## Ti$_{2}$Mo$_{2}$AgCu$_{3}$ (P4mm, No. 99)
DFT (PBEsol) results
average volume per atom: 14.3 Å³/atom

## Ge$_{6}$SSe$_{2}$Te$_{3}$ (C2/m, No. 12)
SCAN results
theoretical minimum vertical band gap: 0.257 eV

## C$_{12}$H$_{12}$N$_{2}$Te$_{2}$ (P$\bar{1}$, No. 2), P = 4 GPa
r2SCAN+D3(BJ) results
lattice parameter along the a axis: 6.364 angstrom
lattice constant b: 6.899 angstrom
lattice parameter c: 7.263 angstrom
crystal density: 2.786 g/cm³
mean nearest-neighbour distance: 1.213 angstrom
shortest N nearest-neighbour distance: 1.333 angstrom

## GdCuOSe (P4/nmm, No. 129)
r2SCANh results
total magnetic moment per atom: 1.75 μ_B/atom

## Ta$_{2}$Mo$_{2}$CN$_{3}$ (P3m1, No. 156), uniaxially strained by +1% along [0001]
DFT (PBEsol) results
mean density of states in a window of roughly ±0.2 eV centred on E$_{F}$: 0.319 states/eV per atom
strain-induced change in total energy: 2.258 meV/atom
axial stress under uniaxial loading (tensile positive): 7.148 GPa

## FeSi (F$\bar{4}$3m, No. 216)
DFT-LDA results
remark: doubtful
average volume per atom: 15.8 Å³/atom

## Ba$_{3}$SrGe$_{2}$O$_{6}$ (P$\bar{3}$m1, No. 164), biaxially strained by +1% in the (10$\bar{1}$0) plane
r2SCAN meta-GGA results
remark: doubtful
conduction-band effective mass: 1.01 m0

## β-GaS, P = 2 GPa
HSE06+D3 results
theoretical bandgap: 2.23 eV
observed: GaS (P63/mmc) at ambient pressure: band gap = 2.4 eV (approximate)

## Zn6Hg2S6TeSe (Imm2), -0.8% biaxial strain in the (001) plane
HSE06 hybrid DFT results
theoretical minimum vertical band gap: 1.615 eV
orientationally averaged effective hole mass (harmonic average): 0.327 m0
strain-induced change in total energy: 0.749 meV/atom
half-trace of the in-plane stress tensor (compression negative): -0.601 GPa

## MgHg$_{2}$Te$_{3}$ (Cc, No. 9)
B3LYP results
average volume per atom: 36.7 Å³/atom

## MgLa3Fe (Pm-3m)
r2SCAN meta-GGA results
mean density of states in a window of roughly ±0.2 eV centred on E$_{F}$: 1.041 states/eV per atom

## WRhCoCu (F$\bar{4}$3m, No. 216)
HSE06 hybrid DFT results
remark: doubtful
maximum local spin moment: 1.639 μB

## TiWAl$_{10}$ (P312, No. 149), +1.5% biaxial strain parallel to (0001), zero out-of-plane strain
r2SCAN meta-GGA results
remark: doubtful
total magnetic moment per atom: 0.10 μ_B/atom

## CeOBiS$_{2}$ (P4/nmm, No. 129)
rev-vdW-DF2+SOC results
total magnetic moment per atom: 0.11 μ_B/atom

## Sr$_{2}$SnS$_{3}$ (C2/c, No. 15)
WC results
formation enthalpy: -1.74 eV/atom

## HfZrTiN$_{3}$ (P2/m, No. 10)
r2SCAN meta-GGA results
lattice parameter along the a axis: 5.482 angstrom
lattice constant b: 3.159 angstrom
lattice parameter c: 7.671 angstrom
crystal density: 8.989 g/cm³
mean nearest-neighbour distance: 2.205 angstrom
∠(a, c) of the conventional cell: 90.10 deg